[r²SCAN + spin-orbit coupling] CaSr2F6 (Immm): valence spin splitting = 0.00 meV, valence spin splitting coefficient α = 0.00 eV Å, conduction spin splitting = 0.00 meV, conduction spin splitting coefficient α = 0.00 eV Å